First-principles data

formula, symmetry, case, method, remark, relaxation volume in charge state 0 [Å³], strain derivative of the formation energy in charge state 0 under tensile biaxial strain in the (001) plane [meV/%], "∂E_form/∂ε for [100] uniaxial loading with free lateral relaxation, tensile strain positive, charge 0 [meV/%]"
4H-SiC, P63mc, "B on C's site next to P on Si's site, in its lowest form at each charge", DD-r²SCAN, not checked against measurements, 2.4, -62, -25